Crystal	Space group	Case	Functional	Result
Co2Mn	P-3m1, No. 164	-	WC	mean density of states in a window of roughly ±0.2 eV centred on EF 1.483 states/eV per atom; mean carrier speed at the Fermi energy 2.957 10⁵ m/s
AgAu2	P-3m1, No. 164	(0001) surface, t_film = 7.0 Å	DFT (PBEsol)	mean density of states in a window of roughly ±0.2 eV centred on EF 0.298 states/eV per atom